According to r2SCAN, intermetallic Mg₆ZnGa [Pm-3] has an electron-phonon coupling strength λ of 0.430 and an electronic MFP λe (T = 300 K) of 9.647 nm.

At the r2SCAN level, Mg2RuGa [Imm2] shows an electron-phonon coupling strength λ of 0.265 and an electronic MFP λe (T = 300 K) of 10.29 nm.

At the r2SCAN level, intermetallic CoNiCuAl₃ [P3m1] ((11-20) plane strained biaxially by -0.8%) shows an electron-phonon coupling strength λ of 0.199 and an electronic MFP λe (T = 300 K) of 20.41 nm.

At the r2SCAN level, MgTiIrRh [F-43m] (remark: doubtful) shows an electron-phonon coupling strength λ of 0.028 and an electronic MFP λe (T = 300 K) of 78.97 nm.

According to r2SCAN, the niobium molybdenum boride NbMoB₂ [Pmc2₁] has an electron-phonon coupling strength λ of 0.769 and an electronic MFP λe (T = 300 K) of 4.457 nm.

According to PBEsol, intermetallic NbMo₅ [Cmmm] (same cell size and shape as VMo₅) has an electron-phonon coupling strength λ of 0.304 and an electronic MFP λe (T = 300 K) of 16.17 nm.

According to r2SCAN, intermetallic InLiSn [F-43m] has an electron-phonon coupling strength λ of 1.116 and an electronic MFP λe (T = 300 K) of 4.637 nm.

According to r2SCAN, intermetallic TaNbCo [Fmmm] has an electron-phonon coupling strength λ of 0.565 and an electronic MFP λe (T = 300 K) of 2.795 nm.